{"compound": "α-cristobalite SiO2(101) with 4.9 single silanols per nm²", "system": "reaction Si-O-H* + SiMe3(NMe2) → Si-O-SiMe3* + HNMe2 (next cycle's ligand exchange; following O-H* + SiCl4 → O-SiCl3* + HCl and then O-SiCl3* + H2O → O-SiCl2(OH)* + HCl and then O-SiCl2(OH)* + H2O → O-SiCl(OH)2* + HCl and then O-SiCl(OH)2* + H2O → O-Si(OH)3* + HCl; the grafted Si is bonded to one O of the surface), 1.63 nm² cell", "method": "r2SCAN+rVV10", "TS bond length of the new H-N bond [Å]": 1.04, "TS bond length of the new Si-O bond [Å]": 2.28, "TS bond length of the scissile O-H bond [Å]": 1.70, "TS bond length of the scissile Si-N bond [Å]": 1.91}